DFT results

[r2SCAN] Ni₂Pt₈Zn in C2/m: per-atom electron population of the occupied Ni(3d) states = 8.7, barycentre of the filled part of the Ni 3d band referenced to the Fermi energy = -2.22 eV, per-atom electron population of the occupied Pt(5d) states = 9.0, barycentre of the filled part of the Pt 5d band referenced to the Fermi energy = -3.49 eV, per-atom electron population of the occupied Zn(3d) states = 10, barycentre of the filled part of the Zn 3d band referenced to the Fermi energy = -7.30 eV
[r2SCAN] La₄Zn₂In in R3̄m: per-atom electron population of the occupied In(5s) states = 1.2, barycentre of the filled part of the In 5s band referenced to the Fermi energy = -5.31 eV, per-atom electron population of the occupied In(5p) states = 2.2, barycentre of the filled part of the In 5p band referenced to the Fermi energy = -1.46 eV